## In2Al2As3Sb (Amm2)
r2SCAN results
me*: 0.07 m0

## BeZnS2 (No. 26)
LMBJ results
remark: doubtful
me*: 0.43 m0

## BaHfAs2O8 (No. 12)
r2SCAN results
remark: doubtful
me*: 0.50 m0

## Bi2ScAlO6 (No. 146)
SCAN results
me*: 0.53 m0

## ordered InP0.75Sb0.25 (No. 38)
TASK results
me*: 0.08 m0

## K3TaTe4 (No. 217)
PBEsol results
me*: 0.75 m0

## B2CS (I-42d)
LDA results
me*: 0.35 m0

## CsBaN3O6 (No. 146)
PBEsol results
remark: doubtful
me*: 6.71 m0

## YCs2BiSeS3 (No. 6)
PBEsol results
me*: 0.37 m0

## Au2In2Se3S (Pm)
HLE17 results
me*: 0.39 m0

## BaCu2SiTe3Se (No. 8)
HSE06 results
me*: 0.39 m0

## ordered Ba0.5Ca0.5S2 (No. 13)
PBEsol results
me*: 0.61 m0

## ScIn3Se6 (No. 146)
TASK results
me*: 0.15 m0

## InGa6P7 (No. 44)
AM05 results
remark: doubtful
me*: 0.32 m0

## Cd3Te2Cl2 (No. 199)
r2SCAN results
me*: 0.20 m0

## GaSbSe4 (No. 112)
rVV10 results
me*: 0.88 m0

## LiRuAs2O6 (No. 146)
HISS results
remark: not the ground state; doubtful
me*: 1.75 m0

## AuCNS (No. 160)
r2SCAN results
me*: 0.52 m0

## CsScS2 (R-3m)
LDA results
me*: 0.46 m0

## SrNa6F8 (R-3)
r2SCAN results
me*: 0.57 m0

## KRb3Sr4Bi4 (No. 107)
r2SCAN results
me*: 0.19 m0

## TaRuAs (F-43m)
r2SCAN+rVV10 results
remark: doubtful
me*: 0.31 m0

## CsKS (No. 129)
r2SCAN results
me*: 0.32 m0

## Cs2SrZnBi2 (No. 115)
PBEsol results
remark: doubtful: the gap is so narrow that the bands may be inverted
me*: 0.07 m0